First-principles data

ωB97M(2) with measured sublimation enthalpies gives the reaction Ru(C6H6)(tmm)(g) + 11 O3(g) → Ru(s) + C6H6(g) + 4 CO2(g) + 11 O2(g) + 3 H2O(g) (tmm: trimethylenemethane) (remark: the same calculation in ωB97M-V missed its lab check) a ΔrH(298 K) of -45.51 eV.

ωB97M(2) with measured sublimation enthalpies predicts that the reaction Mo(acac)3(g) + 3/2 SiH(CH3)3(g) → Mo(s) + 3 CH3CHCHC(CH3)O(g) + 3/2 SiH2(CH3)2(g) + 3/2 CO2(g) (acac: acetylacetonate) (remark: the same calculation in ωB97M-V missed its lab check) has a ΔrH(298 K) of 2.72 eV.

ωB97M-V with measured sublimation enthalpies and rev-vdW-DF2's formation energy of the solid gives the reaction Ru(acac)2(CO)2(g) + 4 [AlH(CH3)2]2(g) → RuAl6(s) + 2 Al(acac)(CH3)2(g) + 2 CO(g) + 4 H2(g) + 12 CH3(g) (acac: acetylacetonate) (remark: this method missed its lab check) a ΔrH(298 K) of 17.92 eV.

CCSD(T) with measured sublimation enthalpies and rev-vdW-DF2's formation energy of the solid gives the reaction Ni(PF3)4(g) + 6 SiH2I2(g) → NiSi2(s) + 4 SiHI3(g) + 4 PF3(g) + 4 H2(g) a ΔrH(298 K) of 0.24 eV.

ωB97M(2) with measured sublimation enthalpies and rev-vdW-DF2's formation energy of the solid gives the reaction Co(CO)3(NO)(g) + 9/4 SiH3Cl(g) → CoSi2(s) + 1/4 SiCl2(g) + 3 CO(g) + 7/4 HCl(g) + NH3(g) + H2O(g) (remark: the same calculation in ωB97M-V missed its lab check) a ΔrH(298 K) of 0.22 eV.

CCSD(T) with measured sublimation enthalpies gives the reaction Ir(MeCp)(cod)(g) + 9/4 CH3OH(g) → Ir(s) + 7 C2H4(g) + 9/4 CO(g) (cod: 1,5-cyclooctadiene) a ΔrH(298 K) of 4.20 eV.

CCSD(T) with measured sublimation enthalpies and rev-vdW-DF2's formation energy of the solid predicts that the reaction TiCl4(g) + 4 SiH4(g) → TiSi2(s) + 2 SiCl2(g) + 8 H2(g) has a ΔrH(298 K) of 1.89 eV.

CCSD(T) with measured sublimation enthalpies and rev-vdW-DF2's formation energy of the solid gives the reaction Ni(PF3)4(g) + AlH3(N(CH3)3)(g) → NiAl(s) + N(CH3)3(g) + 4 PF3(g) + 3/2 H2(g) a ΔrH(298 K) of 0.67 eV.

ωB97M(2) with measured sublimation enthalpies gives the reaction RhCp(CO)2(g) + 15/2 H2(g) → Rh(s) + 2 CO(g) + 5 CH4(g) (remark: the same calculation in ωB97M-V missed its lab check) a ΔrH(298 K) of -4.49 eV.

ωB97M-V with measured sublimation enthalpies and rev-vdW-DF2's formation energy of the solid predicts that the reaction Ti(C6H6)2(g) + 3 Al(C2H5)3(g) → Al3Ti(s) + 2 C6H6(g) + 9 C2H4(g) + 9/2 H2(g) (remark: this method missed its lab check) has a ΔrH(298 K) of 5.22 eV.

ωB97M-V with measured sublimation enthalpies and rev-vdW-DF2's formation energy of the solid gives the reaction Mo(N(CH3)2)4(g) + Si2H6(g) → MoSi2(s) + 4 HN(CH3)2(g) + H2(g) (remark: this method missed its lab check) a ΔrH(298 K) of -4.35 eV.

CCSD(T) with measured sublimation enthalpies and rev-vdW-DF2's formation energy of the solid predicts that the reaction Ru(acac)2(CO)2(g) + 1/2 Si2H6(g) → RuSi(s) + 2 CH3CHO(g) + 2 C2H4(g) + 4 CO(g) + 1/2 H2(g) (acac: acetylacetonate) has a ΔrH(298 K) of 2.68 eV.